r2SCAN+rVV10 gives ZnHfRuO6 in P321 a net magnetic moment μ of 0.22 μ_B/atom. r2SCAN gives BaAg2MnO6 in Pnma a ρ of 5.49 g/cm^3, an energy relative to competing phases of 123 meV per atom and a cohesive energy E_c of 4.07 eV atom⁻¹. r2SCAN predicts that GaMo₃N₅ in P31m has a ρ of 7.30 g/cm^3, an energy relative to competing phases of 132 meV per atom, a cohesive energy E_c of 5.30 eV atom⁻¹ and a density of states at the Fermi level of 0.18 per eV per atom. r2SCAN gives Co₂Ga₃ in P3̄m1 a shear modulus μ of 76 GPa and a tensile modulus of 193 GPa. r2SCAN predicts that Ru3Pt3Ga in P63/m has an E_form of -0.14 eV atom⁻¹. r2SCAN predicts that Cu9Ge in R-3 has an atomic volume of 11.8 Å^3/atom. r2SCAN gives FeSi₃ in C2/c (remark: the magnetic order is undecided) a net magnetic moment μ of 0.04 μ_B/atom. PBEsol+DMFT at 600 K with a fixed double counting, paramagnetic predicts that VPd₆Ga in P4/mmm (double counting: fixed, bands: pbesol, kelvin: 600) has an E_g (DMFT, paramagnetic) of 0.0 eV, a DFT+DMFT mass enhancement factor of 1.88, a Sommerfeld coefficient γ per formula unit from DMFT of 30.0 mJ/(mol K²), a largest long-time local moment (z component, paramagnetic DMFT) of 1.10 μB and a largest equal-time local moment ⟨m_z²⟩^(1/2) from dynamical mean-field theory (DMFT) of 2.15 μB. r2SCAN+rVV10 gives AuRuF₇ in Pnma an E_form of -1.63 eV atom⁻¹. r2SCAN predicts that InSi₃N₅ in Cc has a net magnetic moment μ of 0.00 μ_B/atom. r2SCAN gives V₂Sn in I4/mmm a net magnetic moment μ of 0.00 μ_B/atom. r2SCAN gives Ta₃Ni₉Al₄ in Pm3̄m an atomic volume of 12.7 Å^3/atom.